When neutral indium on the arsenic site (site 4 of 7) in As$_{7}$Ga$_{2}$In$_{5}$ in P1, triclinic (28-site supercell, all Δμ = 0 relative to the elemental phases) is calculated with MACE-MPA-0 (machine-learned potential), the formation energy is 1.51 eV.
When the (110) surface plane of rutile-type O$_{2}$Si (d$_{slab}$ = 8.9 Å) is calculated with HSEsol, the electron affinity is 3.46 eV. Measurements on O2Si (amorphous) find an electron affinity of 0.9 eV (298 K).
When Rb$_{2}$SSe$_{2}$ in Cmc2$_{1}$, orthorhombic is calculated with PET-OMat-S (machine-learned potential), the formation energy is -0.78 eV/atom.
When S$_{2}$Se$_{2}$TaW in P3m1, trigonal is calculated with MS0, the density of states within about 0.4 eV of the Fermi level is 0.352 states/eV per atom.
When a palladium-for-copper substitution in CuMgSb in Pnma, orthorhombic (1 of 8 replaced) is calculated with r²SCAN, the density of states within about 0.4 eV of the Fermi level is 0.169 states/eV per atom.
We ran PBEsol+D3 on a gallium-for-zinc substitution (site 4 of 4) in HgTe$_{3}$Zn$_{2}$ in Pm, monoclinic (1 of 8 replaced) (remark: doubtful: it includes the strain energy of another functional's geometry) and found that its substitution energy is 0.30 eV.
When a titanium-for-hafnium substitution (14-fold site) in Hf$_{4}$O in Pm$\bar{3}$m, cubic (1 of 32 replaced) is calculated with PBEsol, the substitution energy is 0.07 eV.
We ran r2SCAN+D3(BJ) on a neutral tin vacancy defect in CdRb$_{2}$Sn in Cmcm, orthorhombic (32-atom simulation cell) (remark: doubtful: the moment doesn't fit the electron count, so bands are partly filled on this k-mesh) and found that its net spin moment of the cell is 0.754 μB and its largest spin moment on one atom is 0.042 μB.
When a bismuth-for-tellurium substitution in ordered HfSe$_{1.5}$Te$_{0.5}$ in C2/m, monoclinic (1 of 4 replaced) is calculated with MVS, the density of states within about 0.4 eV of the Fermi level is 0.136 states/eV per atom.
When the (101) surface of Sc4ZrAg5 in P4/mmm (9.9 Å film) is calculated with SCAN+rVV10 (remark: doubtful: it includes the strain energy of another functional's geometry), the surface energy is 1.71 J/m2.
When Cs$_{4}$HITe in I4mm, tetragonal is calculated with PET-OMat-S (machine-learned potential), the elastic constant C44 is 4.46 GPa, the Poisson's ratio (Hill average) is 0.278, the longitudinal speed of sound in a polycrystal is 2.033 km/s, the transverse speed of sound in a polycrystal is 1.128 km/s and the elastic Debye temperature is 101.9 K.
When the (10$\bar{1}$1) surface plane of hexagonal O$_{3}$TiZn (d$_{slab}$ = 16.7 Å) is calculated with HSE06, the mean distance to the nearest neighbour is 1.873 Å, the distance between the film's outermost nuclei is 16.13 Å and the shortest distance between two atoms is 1.728 Å.
When ordered In$_{0.25}$Al$_{0.75}$P in Cm, monoclinic is calculated with PBEsol+D3(BJ) (remark: doubtful: it includes the strain energy of another functional's geometry), the formation energy is -0.40 eV/atom.
We ran PBEsol on AuTiZr$_{2}$ in P4/mmm, tetragonal and found that its volume is 19.4 Å³/atom.
We ran HSE06 on the (10-10) surface of HfCuZn in P-62m (11.7 Å film) (remark: doubtful: it includes the strain energy of another functional's geometry) and found that its surface energy is 2.25 J/m2.
When a neutral Mg vacancy (site 1 of 2) in Mg3ZnO4 in C2/c (32-atom cell, from the pure elements) is calculated with r²SCAN, the formation energy is 8.63 eV.
When the (10$\bar{1}$1) surface plane of MgN$_{2}$Zn$_{2}$ in P$\bar{3}$m1, trigonal (d$_{slab}$ = 5.1 Å) is calculated with HSEsol, the theoretical band gap is 1.17 eV.
When a sheet of CdMn2Br6 in C2/m (2 layers) is calculated with TM, the largest spin moment on one atom is 4.457 μB.
When AsGaIn$_{3}$Sb$_{3}$ in Pm, monoclinic is calculated with HSE06, the formation energy is -0.18 eV/atom.
We ran HISS on the (110) surface plane of Au$_{5}$Bi$_{4}$Cu in I4, tetragonal (d$_{slab}$ = 18.2 Å) (remark: doubtful: it includes the strain energy of another functional's geometry) and found that its surface energy is 0.40 J/m2.
We ran LDA on AsSe$_{5}$Zr$_{4}$ in C2/m, monoclinic and found that its density of states within about 0.4 eV of the Fermi level is 0.402 states/eV per atom.
We ran r2SCAN+D3(BJ)+SOC on neutral boron on the gallium site in As$_{2}$B$_{2}$GaN in P3m1, trigonal (54-site supercell, all Δμ = 0 relative to the elemental phases) (remark: doubtful: it includes the strain energy of another functional's geometry) and found that its formation energy is 2.10 eV.
When As$_{3}$La$_{8}$NP$_{3}$ in R$\bar{3}$m, rhombohedral is calculated with mTASK, the density of states within about 0.4 eV of the Fermi level is 0.475 states/eV per atom.
When Al$_{2}$RhTa in P4/mmm, tetragonal is calculated with HSE06, the density of states within about 0.4 eV of the Fermi level is 0.236 states/eV per atom.